Task: estimate the ωB97M-V//ωB97X-D3(BJ) result for the gas-phase ion-pair formation e⁻ + Si(tBu)F3 → SiF3⁻ + tBu⁺ + e⁻ (remark: not checked against measurements).
Answer: thermochemical onset at 0 K 8.06 eV